{"compound": "BaAlBO4", "space_group": "R3", "system": "wavelength: 430, thickness: 400, diameter: 20, bias: 0.8, gap: HSE06, bands: semilocal", "method": "AMSET (on r2SCAN's bands)", "μ_n (photodiode) [cm2/V·s]": 17.7, "mobility μ_p of holes in the photodiode material [cm2/V·s]": 2.2}
{"compound": "BiZrO4", "space_group": "P-1, no. 2", "method": "AMSET (on r2SCAN's bands)", "μ_n (photodiode) [cm2/V·s]": 21.7, "mobility μ_p of holes in the photodiode material [cm2/V·s]": 2.7}